DFT results

| crystal | space group | system | theory | remark | result |
|---|---|---|---|---|---|
| Ca2MoO5 | C2 | at 3 GPa | HSE06 | - | first-shell Ca bond distance (max.) 2.598 angstrom; relative change in volume ΔV/V$_0$ -3.626 % |
| triclinic ScIn$_2$AuO$_6$ | #2 | - | HSE06 | - | theoretical band gap 3.21 eV |
| rhombohedral LaZnGa$_2$ | #166 | at the lattice parameters of LaAuGa$_2$ | r2SCAN | - | average nearest-neighbor distance ⟨d$_{NN}$⟩ 2.767 angstrom; average of the 6 shortest interatomic distances from the Zn site 2.636 angstrom |
| tetragonal ordered Mg$_{0.2}$Hg$_{0.4}$Zn$_{0.4}$S | #119 | - | vdW-DF-C09 | doubtful: it includes the strain energy of another functional's geometry | formation energy -0.74 eV/atom |